{"compound": "heavily zinc-doped 3C-SiC (F-43m) with 1.56% carbon-site substitution (7.6×10²⁰ cm⁻³)", "system": "periodically doped with neutral impurities, r2SCAN cell parameters from before doping, excluding SOC", "method": "r²SCAN", "remark": "not checked against measurements", "shift on doping of the lowest level into which the conduction band edge splits (minority spin) [eV]": -0.015, "spectral weight of the lowest level into which the conduction band edge splits (minority spin) [%]": 32, "shift on doping of the second-lowest level into which the conduction band edge splits (minority spin) [eV]": 0.082, "spectral weight of the second-lowest level into which the conduction band edge splits (minority spin) [%]": 65}
{"compound": "As-doped InGaZnO4 (R3m, 11.1% of Ga sites substituted, 1.4×10²¹ cm⁻³)", "system": "Ga and Zn ordered into separate layers, periodic C_1h impurity centers in the neutral charge state, lattice vectors from r2SCAN before doping, SOC off", "method": "TASK on r2SCAN geometries", "remark": "not checked against measurements; another form is close in energy, and other methods may prefer it; the conduction band edge is ill-defined", "shift on doping of the lowest level into which the conduction band edge splits [eV]": -1.572, "spectral weight of the lowest level into which the conduction band edge splits [%]": 31, "shift on doping of the second-lowest level into which the conduction band edge splits [eV]": 0.503, "spectral weight of the second-lowest level into which the conduction band edge splits [%]": 67}